Computed values

Q: What does LAK give for MnFe5Al6 (P4/mmm) (+2.25% shear strain between [110] and [001])?
A: The magnetization M is 1.12 μ_B/atom.